According to r2SCAN, an Ag atom occupying a Cr lattice site in A15 Cr3Si (1 out of 24) has a lattice parameter a of 4.510 Å, an average bond length at the dopant site (14 nearest neighbors) of 2.675 Å and a relative change in mean atomic volume of 2.000 %.
At the r2SCAN level, AgCuZn2 (I-4m2) shows a lattice parameter a of 3.706 Å and a c lattice constant of 8.191 Å.
According to PBEsol, a (100) surface slab of IrNi4 (slab thickness ca. 8 Å, Miller indices {310} referred to the underlying cubic lattice) has a lattice parameter a of 3.539 Å, a length of lattice vector b of 5.609 Å, an average distance from each atom to its closest neighbor of 2.421 Å and a vertical distance between the top and bottom atoms of 7.511 Å.
At the r2SCAN level, a Li atom occupying a Ge lattice site in Ca2SnGeSe4 (P2/m) (1 out of 4) shows a lattice parameter a of 7.210 Å, a length of lattice vector b of 4.149 Å, a c lattice constant of 7.260 Å, an average bond length at the dopant site (6 nearest neighbors) of 2.940 Å and a relative change in mean atomic volume of -1.207 %.
At the r2SCAN level, a Pb atom occupying an Ag lattice site in FrAg2CuSe2 (C2/m) (1 out of 8) shows a lattice parameter a of 9.387 Å, a length of lattice vector b of 6.092 Å, a c lattice constant of 7.232 Å, an average bond length at the dopant site (6 nearest neighbors) of 3.055 Å and a relative change in mean atomic volume of 2.195 %.
According to r2SCAN, a vanadium atom occupying a Nb lattice site (site 1 of 2) in NbC (P6_3/mmc) (1 out of 24) has a lattice parameter a of 3.145 Å, a c lattice constant of 15.62 Å, an average bond length at the dopant site (6 nearest neighbors) of 2.207 Å and a relative change in mean atomic volume of -0.720 %.
At the r2SCAN level, Sc3GaCN (P-3m1) shows a lattice parameter a of 3.245 Å.
According to rVV10, VPt3S2Se6 (Pm) has a lattice parameter a of 5.328 Å, a length of lattice vector b of 3.705 Å, a c lattice constant of 12.86 Å, a calculated density of 7.684 g/cm3, an average distance from each atom to its closest neighbor of 2.496 Å and a conventional unit-cell parameter β of 90.36 degrees.